Compound	Symmetry	Method	Surface energy for the energetically favored orientation and termination [J m⁻²]	Work function Φ for the most stable facet and termination [eV]
Sc3Bi2Te	I4/mmm	r2SCAN	0.46	3.63
ScAlSi	Cmcm	r2SCAN	1.11	4.15